DFT results

optB88-vdW//rev-vdW-DF2 gives *CH3C(CH)C(CH2)CH2 → *CH3C(C)C(CH2)CH2 + *H over Ru(10-15) (remark: the same calculation in rev-vdW-DF2 missed its lab check) an energy barrier for the surface reaction from the adsorbed initial state of 0.23 eV.
RPBE//rev-vdW-DF2 gives *CH2C(C)O → *CHC(C)O + *H over Mo(321) an energy barrier for the surface reaction from the adsorbed initial state of 0.69 eV.